DFT results

| compound | case | functional | remark | result |
|---|---|---|---|---|
| manganese at the coincidence-lattice interface of copper (111) with the nitrogen-terminated (111) face of TiN | solute at its lowest-energy site, one per 0.66 nm², with TiN strained -2.4% and -2.4% to fit a 4:3 surface-cell match at 30° rotation | r²SCAN | an idealized interface, with no sites tried inside the TiN | shortest Mn-N distance from the solute 2.03 Å; shortest Mn-Cu distance from the solute 2.53 Å; Bader charge of the Mn solute 1.03 e; Hirshfeld magnetic moment of the Mn solute 3.78 μB; Voronoi volume of the Mn solute 11.0 Å³ |
| the intermediate in the aqueous cleavage of the Si-O bond of Si(OH)3-OSiH3 (a cluster model of SiO2) by OH⁻ | 1 further explicit water, etchant at 1 mol/L, associative path; at this point: adduct | B3LYP-D4/C-PCM | - | Si-O distance (bond to the leaving group) 1.779 Å |
| freestanding (100)-oriented antipolar Pbca Hf<sub>0.5</sub>Zr<sub>0.5</sub>O<sub>2</sub> thin film with a thickness of 6 cation layers | indexed with a = 10.0 Å, b = 5.2 Å, c = 5.1 Å, Hf and Zr on alternating planes, each surface with 1 NH in place of O per 27 Å² | r2SCAN+rVV10 | not checked against measurements | effective coordination number in cation layer 1 (counted from the surface, mean of both faces) 5.0; effective coordination number in cation layer 2 (counted from the surface, mean of both faces) 6.0; effective coordination number in cation layer 3 (counted from the surface, mean of both faces) 6.8 |
| substitutional Ga at the Ti site 1.3 Å below the Al-terminated Al<sub>3</sub>Ti(110) surface | Ga moves off-site on relaxation | rev-vdW-DF2 | this method missed its lab check on pure metals | substitution energy (Ga taken from gaseous GaH3 minus 3/2 H2, Ti returned to solid Ti) 0.11 eV; segregation energy (from the like site 4.0 Å deep, negative if this site is favored) -0.15 eV |
| SiH<sub>3</sub>F* → SiH<sub>3</sub>* + F* on Mo(111) | - | RPBE//rev-vdW-DF2 | it probably has a faster way to split; DFT didn't follow the whole path | activation barrier from the adsorbed reactant 0.16 eV; energy of the transition state relative to the gas-phase reactant -0.75 eV |
| 2H-AlN | V<sub>Al</sub>-Be<sub>Al</sub>, N↑ − N↓ equivalent to 2 μB at q = +2 and 1 μB at q = +1 | r²SCAN | the same atoms are lower as another defect; such values missed their lab check | relaxation energy (charge +2, from the geometry of charge +1) 0.57 eV; Huang Rhys factor (charge +2, from the geometry of charge +1) 8.5; effective phonon energy (charge +2, along the +2/+1 configuration coordinate) 54 meV; relaxation energy (charge +1, from the geometry of charge +2) 0.56 eV; Huang Rhys factor (charge +1, from the geometry of charge +2) 8.5; effective phonon energy (charge +1, along the +2/+1 configuration coordinate) 54 meV |
| gas-phase reaction NbCl5(NMe3) → NbCl5 + NMe3 | - | a collision-limit estimate on r2SCAN-D4//PBE0-D3(BJ) | not checked against measurements | log10 of an upper bound on the high-pressure rate constant in s⁻¹ (200 °C) 10.2; log10 of an upper bound on the high-pressure rate constant in s⁻¹ (300 °C) 11.8; log10 of an upper bound on the high-pressure rate constant in s⁻¹ (400 °C) 12.8 |
| InMe3 adsorbed on Ru(0001), with a quarter layer of O in hcp hollows (2×2) | coverage 0.99 per nm², reacted: split into InCH3 (on Ru) and 2 × CH3 (on Ru), 2 In-C bonds opened | vdW-DF2 | not checked against measurements; other products may be lower | reactive adsorption energy from the gas (negative if exothermic) -1.85 eV |
| non-crystalline In–Ga–Zn oxide with [In]:[Ga]:[Zn] = 5:1:3 | O atom (bonded to 1 In, 1 Ga and 2 Zn; 3.30 Å from the defect) at an O vacancy holding one H (charge -1; as H on metal; the missing O was bonded to 2 In, 1 Ga and 1 Zn; nearest metals In at 1.8 Å, In at 1.9 Å, In at 2.7 Å, In at 3.3 Å and Ga at 3.6 Å) | r²SCAN | not checked against measurements; a learned potential made the glass; it may ionize in a larger cell; metals trap two of the electrons, and in HSE06 such forms are almost never as stable as charge +1; without the cell's charged background, about 0.2 eV higher per unit of positive charge; with the core hole its sign may differ | initial-state O 1s binding-energy shift (relative to its element's mean in the defect-free film) 0.21 eV; initial-state O 1s binding-energy shift (relative to the same atom without the defect) -0.05 eV |
| pair of neutral Na and Sn atoms in vacuum | lowest electronic state found, relative to the separated-atom limit | scalar-relativistic PBE0 | not checked against measurements | interaction energy (1.2 Å apart) 40.33 eV; interaction energy (1.3 Å apart) 26.84 eV; interaction energy (1.4 Å apart) 18.27 eV; interaction energy (1.5 Å apart) 12.65 eV; interaction energy (1.6 Å apart) 8.823 eV; interaction energy (1.8 Å apart) 4.140 eV |
| Mg at the Σ5 (001) twist grain boundary in fcc Rh | 0.72 nm² per solute atom | r²SCAN | not checked against measurements | free-surface segregation energy from a substitutional site in bulk Rh (negative if bound) (solute at its most stable site on either fracture surface) -0.79 eV |
| tetragonal (P42/nmc) Hf0.5Zr0.5O2 with Sn on 6.25% of the cation sites and uncompensated vacancies on 3.12% of the O sites | stress-free, one quasi-random Hf15Zr15Sn2O62 cell | HSE06 on r2SCAN+rVV10 geometries | not checked against measurements | calculated band gap (counting any defect levels) 3.9 eV |
| amorphous InGaZnO<sub>4</sub> with a low mass density of 5.53 g cm⁻³ | O atom (neighbours Ga at 1.80 Å (which has 4 O), Zn at 1.95 Å (4 O), In at 2.08 Å (3 O); 1.72 Å from the defect) at an O vacancy (charge 0; the missing O was bonded to 3 In and 1 Ga; nearest metals In at 2.2 Å, Ga at 2.2 Å, In at 2.4 Å, In at 2.8 Å and In at 3.0 Å) | r2SCAN with a full core hole | such values missed their lab check; a learned potential made the glass | shift of the onset of the O K-edge absorption (relative to the same atom without the defect) 0.66 eV; shift of the centroid of the O K-edge absorption (relative to the same atom without the defect) 0.00 eV |
| the reaction Al(acac)I2* → Al(acac)I* + I* on Al/Co-terminated CoAl(110) | acac: acetylacetonate | RPBE//rev-vdW-DF2 | an adsorbate has partly split; the barrier may be far too high, as the path may not begin at the reactant's lowest pose | activation barrier from the adsorbed reactant 1.98 eV |
| the gas-phase reaction PEt2 → PEt + Et | - | a collision-limit estimate on ωB97M(2)//PBE0-D3(BJ) | not checked against measurements | log10 of an upper bound on the high-pressure rate constant in s⁻¹ (200 °C) -10.8; log10 of an upper bound on the high-pressure rate constant in s⁻¹ (300 °C) -5.4; log10 of an upper bound on the high-pressure rate constant in s⁻¹ (400 °C) -1.6 |
| HfAl<sub>2</sub>O<sub>5</sub> glass | reaction Al-O + NH3 → Al-NH2 + H-O of one molecule with one Al-O bond, one bond chosen as representative, 1.82 Å long, coordination 5 O at the attacked Al and 3 Al at the leaving O, angles to the bond at that O 98° and 132° | r2SCAN+rVV10 | barely checked against measurements; a learned potential made the glass; other bonds change too; probably about 0.2 eV too low, to judge by coupled cluster on molecules; the search is unsure in glasses with a metal; the attacked bond doesn't fully break | transition-state energy (relative to the free gas and the empty glass) 2.87 eV |